Within LAK on r2SCAN geometries, an O atom (bonded to 1 Ga and 2 Zn; 3.71 Å from the defect) at an O vacancy holding one H (charge -1; as H on metal; the missing O was bonded to 2 Ga and 1 Zn; nearest metals Ga at 1.6 Å, Zn at 1.6 Å, Ga at 1.9 Å, Zn at 3.6 Å and Ga at 3.8 Å) in InGaZnO4 (amorphous) (remark: such values missed their lab check; a learned potential made the glass; metals trap two of the electrons, and in HSE06 such forms are almost never as stable as charge +1; includes a lasting rearrangement of the glass) is found to have a quadrupole coupling C_Q of ¹⁷O of 5.76 MHz.